Computed values

r2SCAN predicts that a randomly substituted solid solution of AgGa(S₀.₁₀₄Se₀.₈₉₆)₂ (I4̄2d, no. 122) has a mean nearest neighbour distances (Ag–S) of 2.55 Å, a mean nearest neighbour distances (Ag–Se) of 2.65 Å, a mean nearest neighbour distances (Ga–S) of 2.31 Å and a mean nearest neighbour distances (Ga–Se) of 2.42 Å.
r2SCAN predicts that the (101) surface plane of zavaritskite (bismuth oxide fluoride) (Bi termination above O, from the bulk band edges) has an electron affinity of 1.76 eV.
DD-RSH-CAM predicts that the Hᵢ defect in ErNaO₂ (C2/c, no. 15) (remark: 4f levels left out) has a transition level above valence band (+1/-1) of 5.36 eV and a transition level below conduction band (+1/-1) of 2.19 eV.
r2SCAN with HSE06 band edges gives interstitial Na in Na2Ta4O11 (R-3c) (in the growth that favours it most) (remark: further charges may be stable) a formation energy with Fermi level in mid gap of 0.36 eV.
r2SCAN+rVV10 with HSE06 band edges gives the Co_Ge defect in stannite CdAg₂GeSe₄ (I4̄2m, no. 121) a transition level above valence band (+1/0) of 0.15 eV, a transition level below conduction band (+1/0) of 0.72 eV, a transition level above valence band (0/-1) of 0.51 eV and a transition level below conduction band (0/-1) of 0.37 eV.
r2SCAN predicts that VHfGe (I4/mmm, no. 139) has a sizes of spin moments (with spin-orbit coupling, V) of 1.14 μB.
HSE06 predicts that the (101̄) surface plane of tellurium dioxide (TeO₂) (P1̄, no. 2) (O termination above Te, from the bulk band edges) has an electron affinity of 2.73 eV.
r2SCAN with HSE06 band edges predicts that Tm on Pd's site in Li2PdO2 (Immm) (remark: further charges may be stable; 4f levels left out) has a transition level above valence band (+1/0) of 2.11 eV and a transition level below conduction band (+1/0) of 1.08 eV.
HSE06 gives C on O's site next to In on Hf's site in monoclinic HfO2 (P21/c) (remark: the host may rearrange around C_O–In_Hf(+5)) a transition level above valence band (+5/+3) of 2.33 eV and a transition level below conduction band (+5/+3) of 3.36 eV.
r2SCAN predicts that a Hg₃Li(101̄0) slab (P6₃/mmc, no. 194) (2 Hg termination above LiHg) has a work function of 4.05 eV.
r2SCAN+rVV10 gives a Rb₂SiAs₂(010) slab (Ibam, no. 72) (Rb termination above As) a tensile surface stress averaged over directions of 0.2 N/m.
r2SCAN+rVV10 gives V2CAs2 (R-3m) a layer thickness between outermost nuclei of 6.05 Å, a layer strain when freed of 0.0 %, a layer spacing in the crystal of 9.66 Å and a shortest contact between layers of 3.99 Å.
r2SCAN+rVV10 gives a random alloy of MoS1.256O0.744 (R3m) a volume of 16.4 Å³ per atom.
r2SCAN gives a Mg₃PdO₈B₂(111) slab (C2/m, no. 12) (O termination above half a layer of Mg₂B₂, 2 O, O and MgPd, from the bulk band edges) an ionization potential of 7.03 eV.
r2SCAN+rVV10 with HSE06 band edges gives the v_C defect in Cu(C₄H₄N₂)(SCN) (P2₁, no. 4) (2a site (0.11, 0.85, 0.55), in equilibrium with the host's decomposition products) (remark: Its formation energy is below zero at every Fermi level, so either the crystal takes up this defect in bulk, or a competing phase that would limit it isn't listed) a formation energy with Fermi level at valence band top (charge 0) of -0.84 eV and a formation energy with Fermi level at valence band top (charge -2) of 4.74 eV.
r2SCAN gives an Y₃AsO₆(010) slab (Cmc2₁, no. 36) (As termination above 2 O, O and 2 Y) a surface energy of 1.32 J/m².